We ran r²SCAN on an O vacancy in a stack of monoclinic HfO2(010) between TiN(001) electrodes with 3.7 more O per nm² (4.3 Å from the electrode's outer plane at interface 2, in the monoclinic HfO2, at a site bonded to 4 Hf, 9.4×10¹³ per cm²) (remark: one site in one model) and found that its number of Bader electrons that the electrode gains from the defect is 1.01 and its shortest distance across the vacancy, Hf-Hf is 3.74 Å.